First-principles data

compound	symmetry	system	theory	remark	result
BaWTeO5F2	P2_1/c, No. 14	O_F defect, Wyck. 4e, frac. coords [0.42, 0.03, 0.6]	r2SCAN with HSE06 band edges	-	unpaired electrons (charge +1) 0.00; unpaired electrons (charge 0) 1; unpaired electrons (charge -1) 0.00
Ca2ZnO3	Cmc2_1, No. 36	N_O defect, Wyckoff position 4a (0, 0.37, 0.05)	r2SCAN with HSE06 band edges	-	unpaired electrons (charge +3) 2; unpaired electrons (charge +2) 1; unpaired electrons (charge 0) 1; unpaired electrons (charge -1) 0.00
Ba2SrTeO6	R-3	Sr vacancy	r2SCAN with HSE06 band edges	-	unpaired electrons (charge +4) 0.00; unpaired electrons (charge +3) 1; unpaired electrons (charge +2) 2; unpaired electrons (charge -1) 1; unpaired electrons (charge -2) 0.00
TlRe3Se4Cl2	P-1, No. 2	Vac_Cl defect, Wyckoff position 2i (0.08, 0.92, 0.24)	r2SCAN+rVV10 with HSE06 band edges	-	unpaired electrons (charge +1) 0.00; unpaired electrons (charge 0) 1
CuGa2AsS2	I-4m2	Co on Cu's site	r2SCAN with HSE06 band edges	further charges may be stable	unpaired electrons (charge +1) 3; unpaired electrons (charge 0) 2
Sc11Nb3O24	P1	interstitial O	r2SCAN with HSE06 band edges	-	unpaired electrons (charge +2) 0.00; unpaired electrons (charge +1) 1; unpaired electrons (charge 0) 0.00; unpaired electrons (charge -2) 0.00
barium metatitanate	C222_1, No. 20	Nb_Ti defect, Wyckoff position 4a (0.03, 0, 0)	r2SCAN with HSE06 band edges	further charges may be stable	unpaired electrons (charge +1) 0.00; unpaired electrons (charge 0) 1
zirconium(IV) silicate	I4_1/amd, No. 141	Al_Zr defect	r2SCAN with HSE06 band edges	-	unpaired electrons (charge +1) 0.00; unpaired electrons (charge 0) 1; unpaired electrons (charge -1) 0.00